[r²SCAN] a-InGaZnO4 (low density, 4.75 g/cc), Ga atom (bonded to 4 O; 3.65 Å from the defect) at an O vacancy (charge 0; the missing O was bonded to 2 In, 1 Ga and 1 Zn; nearest metals Ga at 2.0 Å, Zn at 2.5 Å, In at 2.6 Å, In at 2.9 Å and Zn at 3.3 Å) (remark: not checked against measurements; a learned potential made the glass; with the core hole its sign may differ): initial-state Ga 1s binding-energy shift (relative to its element's mean in the defect-free film) = -0.05 eV, initial-state Ga 1s binding-energy shift (relative to the same atom without the defect) = -0.07 eV
[a collision-limit estimate on CCSD(T)//PBE0-D3(BJ)] gas-phase reaction BiCl2(OiPr) → BiCl2 + OiPr (remark: not checked against measurements): log10 of an upper bound on the high-pressure rate constant in s⁻¹ (200 °C) = -10.4, log10 of an upper bound on the high-pressure rate constant in s⁻¹ (300 °C) = -5.1, log10 of an upper bound on the high-pressure rate constant in s⁻¹ (400 °C) = -1.4
[DFT-LDA] In-substituted wurtzite AlN (8.33% cation-site substitution), (0001) film, biaxial strain ε = +3%, one Al44In4N48 quasirandom cell, no domain walls (remark: the same calculation in r2SCAN+rVV10 missed its lab check): piezoelectric constant d33,f of a clamped film (along its normal) = 7.95 pm/V
[rev-vdW-DF2] SiBr2Cl2(a) → SiBr2Cl(a) + Cl(a) on the Si-terminated (10-12) face of TaSi2 (remark: this method missed its lab check): activation barrier from the adsorbed reactant = 0.59 eV, energy of the transition state relative to the gas-phase reactant = 0.12 eV
[PBE0-D3(BJ)//ωB97X-D3(BJ)] the gas-phase dissociative ionization e⁻ + GeF4(PH3) → GeF3(PH3)⁺ + F + 2 e⁻ (remark: not checked against measurements): thermochemical threshold energy at 0 K = 12.04 eV
[PBEsol ΔSCF on HSE06+D3(BJ) geometries] amorphous HfO2 film on a monolayer of MoS2, O atom (bonded to 4 Hf at 2.09 to 2.43 Å; 2.6 Å from the defect's centre; 3.0 Å into the amorphous HfO2 from the interface) at an O dangling bond (backed by two Hf) (charge -1; 1.2 Å into the amorphous HfO2 from the interface) in a stack (remark: atoms' shifts narrowly missed their lab check; one small model of the interface): core-level O 1s binding-energy shift (relative to the same atom without the defect) = -0.39 eV, initial-state part of the O 1s shift (relative to the same atom without the defect) = -0.41 eV, final-state (screening) part of the O 1s shift (relative to the same atom without the defect) = 0.02 eV
[PBEsol on r²SCAN geometries] TiAlN2 (I41/amd), Li interstitial defect (Li_i), alloy with ordered site occupancies (remark: not checked against measurements): solution energy (against bulk Li) = 4.30 eV
[optB88-vdW//rev-vdW-DF2] Mo(cyclo[CCHCHCHCH])Cp adsorbed on Si-terminated Mo5Si3(110) (remark: the same calculation in rev-vdW-DF2 missed its lab check): formation energy (against Mo(s), CH4(g) and H2(g)) = 9.62 eV